First-principles data

| Formula | Space group | Method | Remark | Formation enthalpy [eV per atom] | experimental value |
|---|---|---|---|---|---|
| tetragonal Y₂O₃ (yttrium oxide) | P4̄2₁c, tetragonal | PBEsol | - | -3.45 | Y2O3 (cubic, Ia-3): formation enthalpy -455.4 kcal/mol (298 K) |
| ZrV2Si6 | C222 | PBE | - | -0.44 | - |
| orthorhombic ordered Ge₀.₅Si₀.₅O₂ | Pmn2₁, orthorhombic | SevenNet-0 (machine-learned potential) | - | -2.12 | - |
| tetragonal HfZrGe₂O₈ | I4̄, tetragonal | r2SCAN | - | -2.82 | - |
| monoclinic Bi₄S₄ICl₃ | Pm, monoclinic | SevenNet-0+D3(BJ) (machine-learned potential) | - | -0.78 | - |
| triclinic Cd₈Zn₃HgS₂Se₁₀ | P1, triclinic | r2SCAN | doubtful: it includes the strain energy of another functional's geometry | -0.74 | - |
| Ti3CuAl2 | P2/m | PBEsol | doubtful: it includes the strain energy of another functional's geometry | -0.29 | - |
| monoclinic Pd₅Pt₃Ge₄Si₄ | Pm, monoclinic | PBE | doubtful: it includes the strain energy of another functional's geometry | -0.52 | - |
| orthorhombic ordered Ni₂Ge₀.₅Si₀.₅ | Pmn2₁, orthorhombic | BLYP | doubtful: it includes the strain energy of another functional's geometry | -0.15 | - |
| orthorhombic ThPd | Pnma, orthorhombic | PET-OMat-S (machine-learned potential) | - | -0.76 | - |
| InAl2As2Sb | Imm2 | PBEsol | - | -0.25 | - |
| tetragonal GeSi₂N₄ | I4̄2d, tetragonal | PET-MAD-S 1.6 (machine-learned potential) | - | -0.86 | - |